{"formula": "VPt3", "sg": "Pm-3m", "xc": "DFT (PBEsol)", "net spin moment [Bohr magnetons per atom]": 0.31, "experiment": "saturation moment per atom = 0.0253 μB (Cu3Au type, atomically ordered)"}
{"formula": "Au7AgIn2Sb2", "sg": "C2/m", "xc": "DFT (PBEsol)", "near-Fermi-level density of states (DOS, window half-width ≈ 0.4 eV) [states/eV per atom]": 0.388}
{"formula": "Hf3Zr2CN4", "sg": "I4mm", "case": "point defect P_C, substitution level 1/5", "xc": "PET-OMat-S (machine-learned potential)", "substitution energy E_sub [eV]": 1.57}
{"formula": "tantalum nitride", "sg": "I41md", "xc": "HSE06 hybrid DFT", "remark": "doubtful: the k-points may have missed a band edge, or a crossing of bands", "calculated widest gap in the density of states around EF [eV]": 1.049, "calculated HOMO-LUMO energy gap ΔEHL [eV]": 1.049, "experiment": "TaN (ε, hexagonal B35): band gap = 0 eV (a metal, no gap)"}
{"formula": "tungsten diphosphide", "sg": "Cmc21", "case": "point defect Au_W, 8.33% Au doping", "xc": "r2SCAN meta-GGA", "remark": "doubtful: the average over energy may be far from the value at the Fermi level itself, and can even change the other way", "near-Fermi-level density of states (DOS, window half-width ≈ 0.4 eV) [states/eV per atom]": 0.210}
{"formula": "W5Mo3", "sg": "R32", "case": "(10-10) surface, 8.2 Å film", "xc": "MACE-MPA-0 (machine-learned potential)", "surface formation energy [J/m^2]": 3.16}
{"formula": "Li2MgZrSeS3", "sg": "Pm", "xc": "DFT (PBEsol)", "formation energy from the elements [eV atom⁻¹]": -1.46}
{"formula": "ordered Mg0.2Zn0.8O", "sg": "Immm", "case": "point defect Ni_Zn (site 2 of 2), substitution level 1/20", "xc": "r2SCAN+rVV10", "total magnetization of the cell [μ_B]": 2, "maximum spin magnetic moment on a single atom [μ_B]": 1.665}
{"formula": "WMn2", "sg": "Fd-3m", "case": "point defect Fe_Mn, substitution level 1/16", "xc": "HSEsol", "near-Fermi-level density of states (DOS, window half-width ≈ 0.4 eV) [states/eV per atom]": 0.750}
{"formula": "Sc10Ga3Bi3", "sg": "P-62m", "case": "point defect Sc_i[0], 32-atom supercell, referenced to the pure elements", "xc": "r2SCAN+rVV10", "E_form [eV]": 2.20}
{"formula": "(001)-oriented ZrRh8Sb2 surface", "sg": "Immm", "case": "18.2 Å thick film", "xc": "DFT (PBEsol)", "surface formation energy [J/m^2]": 1.97}
{"formula": "SiGeO4", "sg": "Cmmm", "case": "(010) surface, 9.2 Å film", "xc": "SevenNet-l3i5 (machine-learned potential)", "surface formation energy [J/m^2]": 1.15}